r²SCAN gives La₂Sc₄Ge₃O₂ in I4/mmm, #139 a colour CIELAB (L*) of 70, a colour CIELAB (a*) of -1, a colour CIELAB (b*) of 2 and a colour CIELAB (C*) of 2. r²SCAN+rVV10 gives Rb2CuRhBr6 in P-3m1 a hole mass (in the ab plane) of 6.6 m_e and a hole mass (along c) of 33 m_e. r²SCAN predicts that Pt2PdIn in P21/m has a mean interband ε2 from 800 to 2500 nm of 44. r²SCAN predicts that Ca₂Au₈Zn₃Ga in C222, #21 has a unscreened plasma energy of free electrons of 5.00 eV, a least unscreened plasma energy over polarisations of 4.84 eV, a lowest plasmon of 10.37 eV, a plasmonic quality −ε1/ε2 at 633 nm of 0.84, a sunlight absorbed by an opaque piece of 29 % and a daylight through a 10 nm film of 26 %.